Calculated properties

compound; symmetry; case; method; remark; result
zinc zirconium niobium oxide ZnZrNb₂O₈; P2; vanadium dopant on a zirconium site; r2SCAN with HSE06 band edges; -; "(0/+1) level relative to the valence band maximum 2.44 eV; (0/+1) level's depth below the conduction band minimum 2.42 eV; (−1/0) level relative to the valence band maximum 2.92 eV; (−1/0) level's depth below the conduction band minimum 1.94 eV; (−2/−1) level relative to the valence band maximum 4.02 eV; (−2/−1) level's depth below the conduction band minimum 0.83 eV"
Ba2WO3F4; Cc; N on O's site, site 4a at 0.37 0.06 0.79; r2SCAN with HSE06 band edges; -; "(+1/+3) level relative to the valence band maximum 1.83 eV; (+1/+3) level's depth below the conduction band minimum 3.47 eV"
orthorhombic-I hafnium(IV) oxide; Pbca; niobium dopant on a hafnium site (Nb_Hf); r2SCAN with HSE06 band edges; -; "(0/+1) level relative to the valence band maximum 4.01 eV; (0/+1) level's depth below the conduction band minimum 1.96 eV; (−1/0) level's depth below the conduction band minimum 1.45 eV"
Ca1 Ge1 O5 Zr1; P1̄; niobium dopant on a zirconium site (Nb_Zr), 1a site at (0, 0, 0); r2SCAN with HSE06 band edges; -; "(0/+1) level relative to the valence band maximum 4.20 eV; (0/+1) level's depth below the conduction band minimum 1.47 eV; (−3/−2) level relative to the valence band maximum 5.01 eV; (−3/−2) level's depth below the conduction band minimum 0.66 eV"
zinc-blende GeSi; -; interstitial manganese atom (Mnᵢ); DD-RSH-CAM; further charges may be stable; "(+1/+2) level relative to the valence band maximum 0.77 eV; (+1/+2) level's depth below the conduction band minimum 0.24 eV"
marcasite-type osmium ditelluride; -; fluorine dopant on a tellurium site (F_Te); DD-RSH-CAM; -; "(0/+1) level relative to the valence band maximum 0.14 eV; (0/+1) level's depth below the conduction band minimum 0.86 eV; (−1/0) level relative to the valence band maximum 0.40 eV; (−1/0) level's depth below the conduction band minimum 0.59 eV"
amorphous Si3N4; -; Cr on Si's site, mean over sites; HSE; "this method failed its lab check in oxides; a learned potential made the glass"; "(−1/+1) level relative to the valence band maximum 1.29 eV; (−1/+1) level's depth below the conduction band minimum 2.91 eV"
strontium metagermanate (SrGeO₃); P1̄; carbon dopant on an oxygen site (C_O), site multiplicity 2, Wyckoff letter i, coordinates 0.31, 0.63, 0.67; r2SCAN with HSE06 band edges; -; "(−1/0) level relative to the valence band maximum 2.99 eV; (−1/0) level's depth below the conduction band minimum 2.26 eV"
barium oxide Ba₄O₃; P4̄3m; oxygen vacancy (V_O); r2SCAN+rVV10 with HSE06 band edges; further charges may be stable; "(−1/0) level relative to the valence band maximum 0.20 eV; (−1/0) level's depth below the conduction band minimum 0.25 eV"
gallium aluminum arsenide GaAl₂As₃; Cc; native aluminum interstitial (Alᵢ); r2SCAN with HSE06 band edges; further charges may be stable; "(+1/+3) level relative to the valence band maximum 0.34 eV; (+1/+3) level's depth below the conduction band minimum 1.73 eV"
Be1 C1 N2; I4̄2d; phosphorus dopant on a nitrogen site (P_N); r2SCAN with HSE06 band edges; -; (+2/+4) level relative to the valence band maximum 0.51 eV
barium germanide Ba₂Ge; Pnma; native germanium interstitial (Geᵢ); HSE; -; "(0/+1) level relative to the valence band maximum 0.06 eV; (0/+1) level's depth below the conduction band minimum 0.25 eV; (−1/0) level relative to the valence band maximum 0.28 eV; (−1/0) level's depth below the conduction band minimum 0.04 eV"
marcasite ferrous disulfide; Pnnm; sulfur vacancy (V_S); HSE; -; "(+1/+2) level relative to the valence band maximum 0.61 eV; (+1/+2) level's depth below the conduction band minimum 1.62 eV; (0/+1) level relative to the valence band maximum 0.95 eV; (0/+1) level's depth below the conduction band minimum 1.28 eV; (−1/0) level relative to the valence band maximum 1.48 eV; (−1/0) level's depth below the conduction band minimum 0.76 eV"
beta-gallium sesquioxide; C2/m; interstitial carbon atom (Cᵢ); r2SCAN with HSE06 band edges; -; "(+2/+4) level relative to the valence band maximum 2.13 eV; (+2/+4) level's depth below the conduction band minimum 2.05 eV"
skutterudite Ge₃Ir₂S₃; -; fluorine dopant on a sulfur site (F_S), site (0.03, 0.19, 0.83), multiplicity 18, Wyckoff letter f; HSE; -; "(−1/+1) level relative to the valence band maximum 0.99 eV; (−1/+1) level's depth below the conduction band minimum 0.60 eV"
TmMoO4F; C2/m; O on F's site; r2SCAN with HSE06 band edges; 4f levels left out; "(0/+1) level relative to the valence band maximum 2.40 eV; (0/+1) level's depth below the conduction band minimum 2.81 eV"